Crystal  Space group  Case  Theory  Result  observed
Bi₂Se  P-3m1  -  r2SCAN+rVV10  unscreened free-electron (Drude) plasma energy 3.08 eV; minimum Drude plasma frequency over polarization directions 2.39 eV; ħω of the lowest plasmon 15.41 eV; solar absorptance of an opaque sample 42 %; T_vis of a 10 nm film 7 %; hyperbolic bandwidth 0.00 eV  -
CsEuS₂  R-3m  -  r2SCAN+rVV10  colour parameter L* 43; CIELAB a* (+ red, − green) 0.00; b* value -6; CIE 1976 a,b chroma 6  -
Sn₄Bi₂Sb  R-3m  -  r2SCAN+rVV10  density of states at the Fermi energy including spin-orbit interaction 0.40 per eV per atom  -
Ta₂VMo₆  C2/m  -  r2SCAN  reflectance at a wavelength of 450 nm 59 %; reflectance at a wavelength of 550 nm 59 %; reflectance at a wavelength of 633 nm 61 %; reflectance at a wavelength of 650 nm 61 %  -
SrCu2GeS4  C2  -  r2SCAN  G 21.6 GPa; Young modulus 55.8 GPa; Poisson's ratio (μ) 0.29; crystallographic density Dx 4.07 g/cm^3; bulk modulus of elasticity 41.5 GPa; universal elastic anisotropy (AU) 1.2  SrCu2GeS4 (trigonal): density 4 g/cm³ (directly measured density)
ordered Sr₀.₅Ca₀.₅MgAu₂  R-3m  -  r2SCAN  ε′(633 nm) -7.8; imaginary permittivity ε″ at 633 nm 9.9  -
La₃Mg₃IrIn₂  P-62m  -  r2SCAN  incompressibility 50 GPa  -
ordered ZrAs₀.₂₅P₀.₇₅  R-3m  -  r2SCAN  hyperbolic bandwidth 0.00 eV; avg. Im ε_inter for λ from 800 to 2500 nm 30  -
ordered In₀.₂₅Ga₀.₆₂₅Al₀.₁₂₅  P-1  -  r2SCAN  hyperbolic bandwidth 0.00 eV; avg. Im ε_inter for λ from 800 to 2500 nm 63  -
Ta₄FeGe₃  I4/mcm  -  r2SCAN  mean atomic volume 15.7 Å3/atom  -
TaRuGe  Ima2  ruthenium-99 Mössbauer spectra  r2SCAN  mean isomer shift δ with respect to metallic ruthenium -0.34 mm/s  -
ordered Cs₁.₅Rb₀.₅WS₄  P-3m1  -  r2SCAN+rVV10  average Bader volume per Cs atom 40.8 Å^3; average Bader volume per Rb atom 26.0 Å^3; average Bader volume per W atom 15.3 Å^3; average Bader volume per S atom 37.6 Å^3  -
V₂MnFe  P4/mmm  -  r2SCAN + spin-orbit coupling  magnetic anisotropy energy density -0.010 MJ/m³; MAE -0.0008 meV per magnetic atom; spin-only saturation magnetization μ₀M_s 0.21 T  -
Ca₃SbP  R3c  -  r2SCAN+rVV10  mean atomic volume 31.0 Å3/atom  -
Y2Hf2Ir3  R-3m  -  r2SCAN  incompressibility 119 GPa  -
Pd2P2O7  C2/m  -  r2SCAN  elastic constant C44 91.6 GPa; elastic constant C55 68.7 GPa; elastic constant C66 39.1 GPa; elastic constant C15 35.2 GPa; elastic constant C25 66.9 GPa; elastic constant C35 74.4 GPa  -
Y₂AgC  R-3m  -  r2SCAN  incompressibility 74 GPa  -
FeTi₅N₆  C2/m  -  r2SCAN  average Bader volume per Fe atom 8.4 Å^3; average Bader volume per Ti atom 7.6 Å^3; average Bader volume per N atom 11.2 Å^3  -
Mg₇Pd₂Zn₂  C2/m  -  r2SCAN  elastic constant C44 42.8 GPa; elastic constant C55 28.7 GPa; elastic constant C66 44.2 GPa; elastic constant C15 -5.7 GPa; elastic constant C25 14.3 GPa; elastic constant C35 -3.5 GPa  -
La₈MgCo₂  C2/m  -  r2SCAN  average Bader volume per La atom 34.6 Å^3; average Bader volume per Mg atom 18.9 Å^3; average Bader volume per Co atom 27.1 Å^3  -
K3Gd3P4S16  C2/c  -  r2SCAN+rVV10  mean atomic volume 25.7 Å3/atom  -
La₅Ir₂Sn  I4/mcm  -  r2SCAN  mean Bader effective charge QB of La 1.19 e; mean Bader effective charge QB of Ir -2.02 e; mean Bader effective charge QB of Sn -1.92 e  -
PdTi₄S₈  R-3m  -  r2SCAN  average Bader volume per Pd atom 16.9 Å^3; average Bader volume per Ti atom 8.8 Å^3; average Bader volume per S atom 24.9 Å^3  -
ScMgMo  P4/nmm  -  r2SCAN  asymmetry parameter η of the Mo EFG tensor 0.00; Mo quadrupolar coupling constant CQ (absolute value) 2.99 MHz; highest nuclear quadrupole resonance frequency of molybdenum 0.896 MHz  -
ScTi3Sb2  I4mm  -  r2SCAN  enthalpy of formation -0.67 eV/atom  -
La₃Pd₁₂Ga  P4/mmm  -  r2SCAN  enthalpy of formation -0.72 eV/atom  -
Zr4CuGa  P4/mcc  -  r2SCAN  saturation magnetisation μ_0M_s 0.086 T; spin polarization at EF 3 %  -
RbZr₂(PO₄)₃ (rubidium zirconium phosphate)  R-3c  -  r2SCAN  ratio of bulk to shear moduli (K/G) 2.44; longitudinal sound velocity 7.46 km/s; shear sound velocity 3.84 km/s; average sound velocity 4.30 km/s; Debye temperature (ΘD) 520 K; glass limit of κ_lat 1.4 W/m·K  -
Y₆GaAl₂  Immm  -  r2SCAN  Y 4d orbital occupancy per atom 2.0; Y 4d-band center vs. EF (occupied states) -1.21 eV; Ga 4s orbital occupancy per atom 1.2; Ga 4s-band center vs. EF (occupied states) -6.09 eV; Ga 4p orbital occupancy per atom 2.6; Ga 4p-band center vs. EF (occupied states) -1.63 eV  -
Ca₃RhZn  Pmmn  -  r2SCAN  interband imaginary permittivity ε″ at 0.5 eV 44; interband imaginary permittivity ε″ at 0.75 eV 32; interband imaginary permittivity ε″ at 1 eV 26; interband imaginary permittivity ε″ at 1.25 eV 22; interband imaginary permittivity ε″ at 1.5 eV 15; interband imaginary permittivity ε″ at 2 eV 11  -
Al₃O₃N  Pnma  -  r2SCAN + spin-orbit coupling  hole-band spin splitting 0.00 meV; linear-in-k valence-band spin-splitting parameter 0.00 eV Å; conduction-band spin splitting 0.00 meV; CB spin-splitting coefficient α 0.00 eV Å  -
ordered Hf₀.₂₅Zr₀.₇₅As₀.₅P₀.₅  P3m1  -  r2SCAN  ε′(633 nm) 3.5; imaginary permittivity ε″ at 633 nm 17  -